Simulation summary

Task: estimate the DFT (r2SCAN) result for CsLiMoO4 (lithium cesium molybdate) (I-4).
Answer: EST (electron) 1.00 eV, electron polaron level depth (E_CBM − ε_pol) 2.24 eV and depth of the self-trapped electron level on Mo 2.24 eV